Task: estimate the DFT-r2SCAN result for an O atom (bonded to 1 Ga and 3 Zn at 1.87 to 2.43 Å) in InGaZnO4 quenched into the amorphous state at 270 K ps⁻¹ (pristine structure from quench run 6) (remark: such values missed their lab check; a learned potential made the glass).
Answer: nuclear quadrupole coupling constant C_Q of ¹⁷O -3.46 MHz and η (EFG) 0.59